DFT results

Calculations on an O atom (bonded to 2 Si at 1.61 to 1.62 Å with an angle of 156°; 4.1 Å from the defect's centre; 0.3 Å into the amorphous SiO2 from the interface) at a Si vacancy with added 3 H (charge +1; 3.3 Å into the Si from the interface) in a stack of model 3 of the SiO2/Si(001) interface with r²SCAN ΔSCF on HSE06 geometries (remark: atoms' shifts narrowly missed their lab check; one small model of the interface; a final state kept from drawing electrons into an empty level) yield a core-level O 1s binding-energy shift (relative to the same atom without the defect) of 0.23 eV.
With HSE06 ΔSCF on r²SCAN geometries, we obtain for a fluorine-on-oxygen substitution paired with a zirconium-on-yttrium substitution in cubic yttrium oxide (charge -2, on the Y site with 6 O at 2.25 to 2.33 Å, atom: O with 1 Zr at 2.11 Å and 3 Y at 2.22 to 2.33 Å, 2.1 Å from the defect) (remark: such values missed their lab check; the ground state's spin is unsure) a core-level O 1s binding-energy shift (relative to the perfect crystal) of -0.39 eV.